r2SCAN gives 2H delafossite AlAgO$_2$ a density ρ of 6.29 g/cm^3, a decomposition energy (negative if stable) of -59 meV/atom and an energy of cohesion of 5.22 eV atom⁻¹.
r2SCAN predicts that Na2IrO4 [P-1] has a maximum local magnetic moment of 0.92 Bohr magnetons, a μ_0M_s of 0.00 T and an energy gain of the FM state over the most stable alternative spin configuration of -135 meV per magnetic atom.
r2SCAN predicts that AgK$_2$F$_5$ [P4/mmm] has a calculated electronic band gap of 0.53 eV.
r2SCAN gives Cr$_5$LiS$_8$ [C2/m] a density ρ of 3.71 g/cm^3, a decomposition energy (negative if stable) of 24 meV/atom and an energy of cohesion of 4.14 eV atom⁻¹.